Simulation summary

formula	space group	theory	ΘD (elastic) [K]
Cu3In2O6Sc	#12	DFT (r2SCAN)	374.1
Ge2LaNiRu	#22	DFT-PBEsol	359.1
Cd2Mg2Se3Te	#160	DFT-PBEsol	193.1
AgNbZr2	#123	DFT-PBEsol	253.7
CdPbS4Sn2	#12	DFT-PBEsol	238.6
In2B2PAs3	Cm	PET-OMat-S (machine-learned potential)	332.3
Nb5Ni	#65	DFT-PBEsol	339.1
O8SnTiZr2	#51	rigid-ion Morse (force field)	665.2
Ac2As3Li6P	#8	hybrid DFT (HSE06)	335.4
GaSi3C3N	Pm	DFT-PBEsol	952.9
CuO2Zn	#123	SevenNet-l3i5 (machine-learned potential)	437.7
HfTi3Cr2Si4	Amm2	SevenNet-0 (machine-learned potential)	422.5
Al3Ir2La	#63	DFT-PBEsol	308.3
Lu3NbO7	#63	SevenNet-0 (machine-learned potential)	346.5
AgAuCaPd	#119	DFT-PBEsol	243.9
Ru7Ta2Ti3	#156	PET-OMat-S (machine-learned potential)	272.2